crystal, space group, theory, result
Y2Mn2GeSiC, #8, r²SCAN, stiffness coefficient c11 187 GPa; stiffness coefficient c12 62.5 GPa; stiffness coefficient c13 28.8 GPa; stiffness coefficient c22 158 GPa; stiffness coefficient c23 91.2 GPa; stiffness coefficient c33 165 GPa
Zr6MoRu5, #65, r²SCAN, stiffness coefficient c11 292 GPa; stiffness coefficient c12 165 GPa; stiffness coefficient c13 102 GPa; stiffness coefficient c22 291 GPa; stiffness coefficient c23 104 GPa; stiffness coefficient c33 354 GPa
C14 LuMg2, P63/mmc, r²SCAN, stiffness coefficient c11 89.8 GPa; stiffness coefficient c12 29.6 GPa; stiffness coefficient c13 23.3 GPa; stiffness coefficient c33 95.8 GPa; stiffness coefficient c44 26.4 GPa
Sc6MoBi2, #189, r²SCAN, stiffness coefficient c11 127 GPa; stiffness coefficient c12 47.2 GPa; stiffness coefficient c13 44.5 GPa; stiffness coefficient c33 107 GPa; stiffness coefficient c44 53.6 GPa
La5IrS4, #87, r²SCAN+rVV10, stiffness coefficient c16 7.7 GPa
Mg4FeO5, #2, r²SCAN+U, stiffness coefficient c44 117 GPa; stiffness coefficient c55 118 GPa; stiffness coefficient c66 104 GPa; stiffness coefficient c14 -9.6 GPa; stiffness coefficient c15 -5.0 GPa; stiffness coefficient c16 -12.0 GPa
Ba2Ag5Zn3, #115, r²SCAN, stiffness coefficient c11 81.0 GPa; stiffness coefficient c12 24.1 GPa; stiffness coefficient c13 46.7 GPa; stiffness coefficient c33 71.4 GPa; stiffness coefficient c44 17.6 GPa; stiffness coefficient c66 5.8 GPa
BaMg11Ag, #12, r²SCAN, stiffness coefficient c44 38.3 GPa; stiffness coefficient c55 16.3 GPa; stiffness coefficient c66 15.0 GPa; stiffness coefficient c15 -0.9 GPa; stiffness coefficient c25 -6.3 GPa; stiffness coefficient c35 3.3 GPa
CdBiSb, #1, r²SCAN+rVV10, stiffness coefficient c45 3.4 GPa; stiffness coefficient c46 3.3 GPa; stiffness coefficient c56 9.1 GPa
SrCaYBiO6, #2, r²SCAN, stiffness coefficient c24 2.4 GPa; stiffness coefficient c25 5.8 GPa; stiffness coefficient c26 2.9 GPa; stiffness coefficient c34 3.2 GPa; stiffness coefficient c35 -6.7 GPa; stiffness coefficient c36 2.2 GPa
ThSi2-type YSi2, -, r²SCAN, stiffness coefficient c11 113 GPa; stiffness coefficient c12 76.1 GPa; stiffness coefficient c13 86.0 GPa; stiffness coefficient c33 109 GPa; stiffness coefficient c44 14.4 GPa; stiffness coefficient c66 59.4 GPa
Hf3RhCu2, #65, r²SCAN, stiffness coefficient c44 58.5 GPa; stiffness coefficient c55 61.7 GPa; stiffness coefficient c66 32.3 GPa
double perovskite Y2NiMnO6, -, r²SCAN+U, stiffness coefficient c44 117 GPa; stiffness coefficient c55 88.1 GPa; stiffness coefficient c66 98.7 GPa; stiffness coefficient c15 -0.3 GPa; stiffness coefficient c25 -6.5 GPa; stiffness coefficient c35 11.7 GPa
Cu2O(SeO3), P21/c, r²SCAN, stiffness coefficient c44 38.0 GPa; stiffness coefficient c55 18.5 GPa; stiffness coefficient c66 35.2 GPa; stiffness coefficient c15 4.2 GPa; stiffness coefficient c25 1.6 GPa; stiffness coefficient c35 1.2 GPa
PrFeSi2, #63, r²SCAN, stiffness coefficient c44 78.5 GPa; stiffness coefficient c55 83.4 GPa; stiffness coefficient c66 81.0 GPa
NiCu2Al3, #123, r²SCAN, stiffness coefficient c11 190 GPa; stiffness coefficient c12 129 GPa; stiffness coefficient c13 134 GPa; stiffness coefficient c33 181 GPa; stiffness coefficient c44 122 GPa; stiffness coefficient c66 113 GPa
Y6CO3N2, C2/m, r²SCAN, stiffness coefficient c11 308 GPa; stiffness coefficient c12 81.8 GPa; stiffness coefficient c13 87.1 GPa; stiffness coefficient c22 309 GPa; stiffness coefficient c23 87.6 GPa; stiffness coefficient c33 280 GPa
BiIn2AlS6, #15, r²SCAN+rVV10, stiffness coefficient c46 5.4 GPa
NaTm(SeO4)2, #2, r²SCAN, stiffness coefficient c11 123 GPa; stiffness coefficient c12 29.2 GPa; stiffness coefficient c13 48.7 GPa; stiffness coefficient c22 137 GPa; stiffness coefficient c23 53.3 GPa; stiffness coefficient c33 139 GPa
Ti2O(PO4)2·2H2O, #2, r²SCAN, stiffness coefficient c44 33.1 GPa; stiffness coefficient c55 50.3 GPa; stiffness coefficient c66 23.8 GPa; stiffness coefficient c14 5.9 GPa; stiffness coefficient c15 18.7 GPa; stiffness coefficient c16 2.2 GPa
Cu2MgSiTeSe3, Cm, r²SCAN, stiffness coefficient c44 34.7 GPa; stiffness coefficient c55 34.6 GPa; stiffness coefficient c66 15.9 GPa; stiffness coefficient c15 1.3 GPa; stiffness coefficient c25 -0.5 GPa; stiffness coefficient c35 1.2 GPa
Cr3MnPt12, P4/mmm, r²SCAN, stiffness coefficient c11 327 GPa; stiffness coefficient c12 187 GPa; stiffness coefficient c13 189 GPa; stiffness coefficient c33 324 GPa; stiffness coefficient c44 114 GPa; stiffness coefficient c66 111 GPa
Ca6In5Ga, #65, r²SCAN, stiffness coefficient c44 40.5 GPa; stiffness coefficient c55 40.8 GPa; stiffness coefficient c66 9.4 GPa
IrAlSi, #31, r²SCAN, stiffness coefficient c44 96.1 GPa; stiffness coefficient c55 120 GPa; stiffness coefficient c66 68.7 GPa